We ran ωB97M-V/C-PCM//B3LYP-D4 on the scission of the Si-N bond of Si(OH)3-NH2 (a Si3N4 model cluster) by OH⁻ in aqueous solution (1 further explicit water, etchant at 1 mol/L, associative path) (remark: this method missed its lab check; in ωB97M-V/SMD it lies below a neighboring minimum, so is no barrier from that side; with so few waters the separated reactants lie too high, so the etchant seems too reactive) and found that its Gibbs free energy of TS3 (H transfer) relative to the separated reactants at 25 °C is -12.7 kJ mol⁻¹ and its fourth transition-state free energy with respect to infinitely separated reactants (silicon–nitrogen bond cleavage, 25 °C) is -15.0 kJ mol⁻¹.
We ran PBEsol + Boltzmann transport with a constant relaxation time on LaPd3S4 (space group Pm-3n, cubic) (structure optimized with r2SCAN) (remark: the same calculation in r2SCAN missed its lab check on Hall coefficients for a constant mean free path; the mean Hall coefficient's sign depends on the scattering that is assumed) and found that its ordinary Hall coefficient R0 in the weak-field limit at 295 K (negative for electron-like carriers) is -6.94 ×10⁻¹⁰ m³/C.
We ran r2SCAN + T-matrix and Boltzmann transport on Si incorporated on the Sb sublattice in aluminum antimonide (-1 charge state, 1 × 10²⁰ defects per cm³, excluding phonon scattering by free carriers) (remark: this method missed its lab check on dopants that give free carriers; the defect's scattering is probably a little low) and found that its avg. phonon-defect scattering rate (ΔIFC only, f = 0.5 THz) is 0.0013 ns⁻¹, its avg. phonon-defect scattering rate (ΔIFC only, f = 1 THz) is 0.036 ns⁻¹, its avg. phonon-defect scattering rate (ΔIFC only, f = 1.5 THz) is 0.56 ns⁻¹, its avg. phonon-defect scattering rate (ΔIFC only, f = 2 THz) is 3.0 ns⁻¹ and its avg. phonon-defect scattering rate (ΔIFC only, f = 3 THz) is 3.3 ns⁻¹.
When HfO2:Y,Gd (P21/c monoclinic), Y on 3.12% and Gd on 3.12% of cation sites, compensating vacancies on 1.56% of O sites (relaxed lattice parameters and positions (zero stress), one Hf30YGdO63 SQS, no configurational averaging) is calculated with r2SCAN (remark: not checked against measurements), the orientationally averaged ε∞ is 4.50.
When an O atom (bonded to 2 In and 1 Zn; 3.57 Å from the defect) at an O vacancy (charge 0; the missing O was bonded to 2 Ga and 3 Zn; nearest metals Zn at 1.7 Å, Ga at 1.7 Å, Ga at 2.3 Å, Zn at 2.4 Å and Zn at 2.5 Å) in amorphous InGaZnO4 with a low mass density of 5.53 g cm⁻³ is calculated with r2SCAN (remark: such values missed their lab check; a learned potential made the glass), the ¹⁷O quadrupole coupling constant (C_Q) is 5.15 MHz and the η (EFG) is 0.41.
We ran LAK on r2SCAN geometries on a Zn atom (bonded to 4 O; to 5 O without the defect; 2.93 Å from the defect) at interstitial H (charge -1; as H on metal; nearest metals In at 1.8 Å, Zn at 1.9 Å, In at 2.5 Å, In at 2.8 Å and Zn at 2.8 Å) in amorphous In-Zn-O with In:Zn = 1:1 (remark: such values missed their lab check; a learned potential made the glass; usually not the lowest form at this charge) and found that its electric quadrupole interaction constant C_Q(⁶⁷Zn) is 18.9 MHz.
We ran PBEsol on the band of the antisymmetric Si-H stretch of SiH3 bonded to Si (2 modes per cell) at the reacting site before the step Si2H5* → SiH* + SiH4(g) (at two bonded surface atoms (Si-Si2H5 and Si-H)) on otherwise H-terminated Si(110) (cell area 1.3 nm²) (remark: not checked against measurements; rough, from few k-points) and found that its sum of the two in-plane components of the infrared intensity per cell is 160 km/mol.
We ran r2SCAN+rVV10//rev-vdW-DF2 on atomic C adsorbed on Al/Ni-terminated NiAl(110) precovered with 4.3 CO per nm² (surface cell area 0.94 nm²) (remark: the same calculation in rev-vdW-DF2 missed its lab check on clean surfaces) and found that its formation energy relative to CH4(g) and H2(g) is 2.33 eV and its ΔE_ads relative to the clean surface (positive = weaker adsorption) is 0.25 eV.
We ran HSE06 on r2SCAN geometries on an O atom (bonded to 1 In and 2 Ga at 1.81 to 2.09 Å) in amorphous In-Ga-Zn oxide (In:Ga:Zn = 1:3:2) (defect-free, quenched sample 4) (remark: such values missed their lab check; a learned potential made the glass) and found that its ¹⁷O quadrupole coupling constant (C_Q) is 6.11 MHz.
When the reaction O-[C3H9Si]* + MoO2Cl2 → O-MoO2Cl* + [C3H9Si]Cl at a full inhibitor layer of hexamethyldisilazane (bound by SiMe3(NHSiMe3) + H* → SiC3H9* + SiC3H11N; 2.7 per nm²), less one molecule per cell, on amorphous Al2O3 with 7.2 OH/nm² (1.11 nm² supercell) is calculated with rev-vdW-DF2//r2SCAN+rVV10 (remark: not checked against measurements; one patch of a glass that a learned potential made; the slab has a lower form), the ΔE‡ relative to the separated reactants is 0.27 eV, the activation barrier relative to the adsorbed state is 1.23 eV, the energy of the adsorbed products relative to the separated reactants is -0.62 eV and the ΔE_rxn (separated reactants → separated products) is -0.20 eV.
We ran PBEsol + Landauer transport on the asymmetric 81° grain boundary (4 -1 -3)/(2 -1 -15) in D023 Al3Zr (remark: the same calculation in r2SCAN missed its lab check on pure metals' clean boundaries; a form of nearly equal energy has another resistance) and found that its area-specific resistance is 3.20 fΩ m², its average electron reflection coefficient, incident from the (4 -1 -3) grain is 60.6 %, its average electron reflection coefficient, incident from the (2 -1 -15) grain is 49.6 % and its G/A (Landauer) is 0.1720 ×10¹⁵ S/m².
We ran r2SCAN+rVV10 on coherently strained Re on Cu(100) (2-monolayer film) (remark: a stack has a lower form in a 2×2 cell) and found that its work function Φ is 5.26 eV, its minimum interatomic distance between the first monolayer and substrate Cu is 2.67 Å, its q_Bader per atom (first layer) is 0.08 e, its surface-layer spin moment per atom, magnitude, from Hirshfeld analysis is 0.00 μB and its top-layer d-band centroid relative to the Fermi energy is -1.36 eV.
We ran r2SCAN+rVV10//rev-vdW-DF2 on (CH3)3CNH2 adsorbed on Mo(321) (remark: the same calculation in rev-vdW-DF2 missed its lab check on binding energies) and found that its Gibbs free energy change on adsorption (harmonic) at 200 °C and 10 Pa is -0.43 eV, its Gibbs free energy change on adsorption (harmonic) at 300 °C and 10 Pa is -0.17 eV and its Gibbs free energy change on adsorption (harmonic) at 400 °C and 10 Pa is 0.10 eV.
We ran r2SCAN+rVV10//rev-vdW-DF2 on N/Ti-terminated TiN(100) with adsorbed Ti(NH2)Br3 (remark: the same calculation in rev-vdW-DF2 missed its lab check) and found that its energy of formation from Ti(s), HBr(g), NH3(g) and H2(g) is -8.83 eV.
When gaseous PtI4 (name: platinum tetraiodide) is calculated with B2GP-PLYP-D3(BJ)//ωB97X-D3(BJ) (remark: not checked against measurements), the adiabatic ionization energy (rearranged cation) is 8.38 eV and the EA (adiabatic) is 4.14 eV.
When AlCl3 adsorbate on the (010) face of fluorinated β-Ga2O3, 2.9 terminal F/nm² and 8.7 bridging F/nm² (adsorbed as the whole molecule, 0.73 per square nanometre) is calculated with r2SCAN+rVV10 (remark: the surface is metastable, as it has a lower form), the slab deformation energy is 0.99 eV, the adsorbate contribution to the deformation energy is 0.57 eV, the interaction energy of the deformed adsorbate and surface is -4.11 eV, the nonlocal dispersion contribution to the adsorption energy is -0.38 eV, the zero-point energy change upon adsorption (ΔZPE) is 0.05 eV and the highest normal-mode wavenumber of the adsorbate in the harmonic approximation is 692 1/cm.
We ran PBEsol on r2SCAN geometries on interstitial Ir in a-SiN:H with 20 at.% H (in charge state +1, EF = (E_VBM + E_CBM)/2, averaged over the most favourable site per cell) (remark: not checked against measurements; the glass is a bond-switching model; the glass settled further in some cells) and found that its incorporation energy with respect to bulk Ir is 1.90 eV and its solution energy referenced to the isolated Ir atom is -6.48 eV.
When an O atom (bonded to 3 In and 1 Zn; 3.60 Å from the defect) at an O vacancy (charge 0; the missing O was bonded to 3 In and 1 Zn; nearest metals Zn at 1.6 Å, In at 2.0 Å, In at 2.2 Å, In at 2.4 Å and In at 3.6 Å) in a-In–Ga–Zn–O with cation ratio In:Ga:Zn = 5:1:3 is calculated with r2SCAN (remark: not checked against measurements; a learned potential made the glass; it may ionize in a larger cell; with the core hole its sign may differ), the initial-state O 1s core-level binding energy shift relative to the O average in the defect-free film is -0.05 eV and the O 1s BE shift (initial state only, same atom, defective minus pristine) is -0.02 eV.
We ran scalar-relativistic MP2 on an isolated pair of neutral H and Rh atoms (lowest electronic state found, relative to the separate atoms) (remark: not checked against measurements) and found that its interatomic potential energy U(r) at r = 0.25 Å is 590.9 eV, its interatomic potential energy U(r) at r = 0.3 Å is 406.3 eV, its interatomic potential energy U(r) at r = 0.35 Å is 286.4 eV, its interatomic potential energy U(r) at r = 0.4 Å is 204.1 eV, its interatomic potential energy U(r) at r = 0.45 Å is 146.5 eV and its interatomic potential energy U(r) at r = 0.5 Å is 105.9 eV.
We ran ωB97M-V//ωB97X-D3(BJ) on gaseous AlMe(acac) (name: (acetylacetonato)(methyl)aluminium) (remark: a ground state's spin is unsure) and found that its energy change of the anion on relaxation from the neutral geometry is -0.33 eV.
When the reaction CuI* + SiH3* → Cu* + SiH3I* on Cu(111) is calculated with r2SCAN+rVV10//rev-vdW-DF2 (remark: the same calculation in rev-vdW-DF2 missed its lab check), the E_act vs. separately adsorbed reactants is 1.11 eV.
When a free-standing 0.67 nm thick (111) film of Ta (space group Im-3m) (7 atomic layers, 300 K, current along [10-1]) is calculated with PBEsol on rescaled r2SCAN geometries (remark: not checked against measurements; functionals differ widely on its moments), the ballistic conductance normalised to width is 5.88 G₀/nm, the G_ballistic/A is 0.687 ×10¹⁵ S/m², the ballistic G/A as a fraction of the bulk value is 0.383 and the conductivity relative to bulk at the same constant relaxation time is 0.178.
We ran HSE06-D3(BJ)//r2SCAN+rVV10 on the reaction O-SiMe3* + ZrCp(NMe2)3 → O-Zr(C5H5)(NMe2)2* + SiMe3(NMe2) (inhibitor's displacement; following O-H* + SiMe3(NMe2) → O-SiMe3* + HNMe2; the grafted Si is bonded to one O of the surface) on hydroxylated α-cristobalite SiO2(101) with 4.9 single silanols per nm² (1.63 nm² surface cell) (remark: not checked against measurements) and found that its adsorption energy before reaction, E(adsorbed) − E(separated) is -1.23 eV, its ΔE_rxn from the separated reactants to the separated products is -0.71 eV, its reaction energy ΔE, separated reactants → separated products, at the most favorable site found is -0.83 eV and its reaction energy ΔE, separated reactants → adsorbed products (before desorption) is 0.31 eV.
We ran r2SCAN on an O atom (bonded to 3 In and 1 Zn; 2.83 Å from the defect) at an O vacancy (charge +2; the missing O was bonded to 4 In; nearest metals In at 2.1 Å, In at 2.2 Å, In at 2.6 Å, In at 2.9 Å and In at 3.5 Å) in amorphous In-Ga-Zn oxide (In:Ga:Zn = 2:1:1) (remark: such values missed their lab check; a learned potential made the glass) and found that its ¹⁷O quadrupole coupling constant (C_Q) is 2.92 MHz and its η (EFG) is 0.83.